Calculated properties

When the reaction O-H* + CoCp2 → O-Co(C5H5)* + CpH (CoCp2 = bis(cyclopentadienyl)cobalt) at a full inhibitor layer of (dimethylamino)trimethylsilane (bound by SiMe3(NMe2) + H* → SiC3H9* + C2H7N; 0.7 per nm²) on SiOCH, modeled as methylated amorphous SiO2 with 2.8 Si-CH3 and 1.4 OH per nm² (surface cell area 1.45 nm², p = 10 Pa) is calculated with transition-state theory on optB88-vdW//r2SCAN+rVV10 (remark: not checked against measurements; one patch of a glass that a learned potential made; the slab may have a lower form; with estimated vibrations), the Arrhenius activation energy Ea with the adsorbed state as initial state, T = 250 °C is 1.53 eV, the log10 of the rate constant from the adsorbed state in s⁻¹ at 250 °C is -2.7, the log10 kr (reverse reaction, kr in s⁻¹) at 250 °C is 6.8, the −kB d ln k_des/d(1/T) of the gaseous product at 250 °C is 1.16 eV, the log10(k_des/s⁻¹) of the gaseous product at 250 °C is 8.0 and the log10 of the reactive sticking probability at 250 °C is -12.5.